Computed values

With DFT (LDA), we obtain for a two-dimensional (2D) nanosheet of TiSnS2Se2 an E_vac − EF of 6.08 eV.

With DFT-HSE06, we obtain for a sheet of C (-1% uniaxial strain in its plane, at right angles to a shortest lattice vector) (remark: doubtful) an E_vac − EF of 4.25 eV.

With revPBE, we obtain for a two-dimensional (2D) nanosheet of CoCrS2Br2 an E_vac − EF of 5.74 eV.

Calculations on a two-dimensional (2D) nanosheet of TaS2 (tantalum disulphide) with rev-vdW-DF2 yield an E_vac − EF of 6.14 eV.

With rev-vdW-DF2, we obtain for a two-dimensional (2D) nanosheet of Zr2TaNbS4Se4 (in-plane strain: +0.75%, biaxial) (remark: doubtful) an E_vac − EF of 5.49 eV.

With MS2, we obtain for a two-dimensional (2D) nanosheet of NbSnSe2Te2 (in-plane strain: +1.2%, biaxial) (remark: doubtful) an E_vac − EF of 5.05 eV.

Calculations on a two-dimensional (2D) nanosheet of AgGaSSe with PBE+D4 (remark: doubtful) yield an E_vac − EF of 5.37 eV.

With rSCAN, we obtain for a two-dimensional (2D) nanosheet of MoReSe4 an E_vac − EF of 4.47 eV.

Calculations on a two-dimensional (2D) nanosheet of TaAsCl (+3.2% uniaxial strain along the shortest lattice vector, other dimensions fixed) with DFT-PBE (remark: doubtful) yield an E_vac − EF of 5.27 eV.

With DFT-PBE, we obtain for a two-dimensional (2D) nanosheet of Mo2ReS5Se (in-plane strain: +0.8%, biaxial) (remark: doubtful) an E_vac − EF of 3.97 eV.

With DFT (LDA), we obtain for a two-dimensional (2D) nanosheet of SnSSe (remark: doubtful) an E_vac − EF of 5.96 eV.

With DFT-PBEsol, we obtain for a two-dimensional (2D) nanosheet of Ga2SeTe2 an E_vac − EF of 5.08 eV.

With MS2, we obtain for a two-dimensional (2D) nanosheet of NbW2S6 (uniaxially strained by +2.4% along a shortest lattice vector) an E_vac − EF of 5.90 eV.

With DFT-PBEsol, we obtain for a two-dimensional (2D) nanosheet of HfTaSe4 (uniaxial strain of +2% in the sheet plane, transverse to the shortest primitive vector, no Poisson relaxation) an E_vac − EF of 4.93 eV.

With DFT (LDA), we obtain for a two-dimensional (2D) nanosheet of VSSe (remark: doubtful) an E_vac − EF of 5.91 eV.

Calculations on a sheet of VWSe4 (+1% biaxial strain in its plane) with DFT-PBEsol yield an E_vac − EF of 5.39 eV.

Calculations on a two-dimensional (2D) nanosheet of WSeTe with DFT (LDA) (remark: doubtful) yield an E_vac − EF of 4.83 eV.

Calculations on a sheet of HfSnS2Se2 with DFT-r2SCAN (remark: doubtful) yield an E_vac − EF of 6.02 eV.

With DFT-PBEsol, we obtain for a two-dimensional (2D) nanosheet of NiSb2Te4 (in-plane strain: +3%, biaxial) an E_vac − EF of 4.45 eV.

With PBEsol+D3(BJ), we obtain for a two-dimensional (2D) nanosheet of I (elemental iodine) (remark: doubtful: it relaxed to a cell whose proportions differ from the given one's by over 8%) an E_vac − EF of 5.41 eV.

Calculations on a two-dimensional (2D) nanosheet of Ga2Se2Te with RPBE yield an E_vac − EF of 5.14 eV.

Calculations on a two-dimensional (2D) nanosheet of CuO (copper monoxide) with DFT-PBEsol yield an E_vac − EF of 4.97 eV.

With DFT-PBEsol, we obtain for a two-dimensional (2D) nanosheet of CdSnS3 (in-plane strain: +1.5%, biaxial) (remark: doubtful) an E_vac − EF of 6.57 eV.

Calculations on a two-dimensional (2D) nanosheet of HfSTe (in-plane strain: +1%, biaxial) with DFT-PBEsol yield an E_vac − EF of 4.70 eV.

With DFT-PBEsol, we obtain for a sheet of MnCrS2Br2 (on the lattice of CoCrS2Br2) an E_vac − EF of 5.01 eV.

Calculations on a two-dimensional (2D) nanosheet of HfVS4 (in-plane strain: +1%, biaxial) with DFT-PBEsol yield an E_vac − EF of 5.85 eV.

Calculations on a two-dimensional (2D) nanosheet of Sn2Cd2S3Te with rev-vdW-DF2 (remark: doubtful) yield an E_vac − EF of 4.44 eV.

With DFT (LDA), we obtain for a sheet of NbWS2Te2 (remark: doubtful) an E_vac − EF of 5.81 eV.

Calculations on a two-dimensional (2D) nanosheet of ZrSnSe4 with DFT-PBEsol yield an E_vac − EF of 5.83 eV.

With optB86b-vdW, we obtain for a sheet of MnPSe3 (remark: not the ground state) an E_vac − EF of 4.88 eV.

With DFT-PBE, we obtain for a two-dimensional (2D) nanosheet of WReS3Se (uniaxial strain of -3% in the sheet plane, transverse to the shortest primitive vector) (remark: doubtful) an E_vac − EF of 4.15 eV.

Calculations on a sheet of HfSiTe with DFT (LDA) yield an E_vac − EF of 4.92 eV.